DFT (PBE) run on chalcopyrite magnesium silicon arsenide (remark: doubtful: it includes the strain energy of another functional's geometry) finished: formation energy = -0.31 eV atom⁻¹
vdW-DF-C09 run on SrZrTe6 in Amm2, sheet, 1 layer finished: formation energy = -0.66 eV atom⁻¹
PBEsol+D3(BJ) run on monoclinic Ga₅InTe₆ in #8 (remark: doubtful: it includes the strain energy of another functional's geometry) finished: formation energy = -0.22 eV atom⁻¹
DFT (LDA) run on tetragonal SnO₂ (stannic oxide) in #82 (remark: doubtful: it includes the strain energy of another functional's geometry) finished: formation energy = -1.51 eV atom⁻¹ [experiment: SnO2 (rutile, P42/mnm): formation enthalpy -580 kJ/mol]
DFT (PBE) run on LaSc2BiO6 in R3 (remark: doubtful: it includes the strain energy of another functional's geometry) finished: formation energy = -2.91 eV atom⁻¹
DFT (PBE) run on Bi₃Sb₃Se₈S, two-dimensional crystal finished: formation energy = -0.32 eV atom⁻¹
DFT (LDA) run on shandite-type Sn₂Ni₃S₂ in #166 (remark: doubtful: it includes the strain energy of another functional's geometry) finished: formation energy = -0.51 eV atom⁻¹
PBE+D3(BJ) run on monoclinic W₂NbS₅Se in #8 finished: formation energy = -0.96 eV atom⁻¹
DFT (PBEsol) run on monoclinic YNaSeS in #8 finished: formation energy = -1.81 eV atom⁻¹
DFT (PBEsol) run on rhombohedral Sn₂CGe in #160 (remark: doubtful: it includes the strain energy of another functional's geometry) finished: formation energy = 0.66 eV atom⁻¹
DFT (PBE) run on MnP-type zirconium monotelluride (remark: doubtful: it includes the strain energy of another functional's geometry) finished: formation energy = -0.89 eV atom⁻¹
MACE-MPA-0 (machine-learned potential) run on La4Hf3TiO14 in R-3m finished: formation energy = -3.69 eV atom⁻¹
DFT (r2SCAN) run on monoclinic Ge₂BiSbTe₅ in #8 finished: formation energy = -0.07 eV atom⁻¹
DFT (PBE) run on monoclinic SnHfO₄ in #14 (remark: doubtful: it includes the strain energy of another functional's geometry) finished: formation energy = -2.51 eV atom⁻¹
DFT (r2SCAN) run on tetragonal Al₄CuIr in #97 (remark: doubtful: it includes the strain energy of another functional's geometry) finished: formation energy = -0.45 eV atom⁻¹
PET-MAD-S 1.6 (machine-learned potential) run on C54 TiGe2 in Fddd finished: formation energy = -0.40 eV atom⁻¹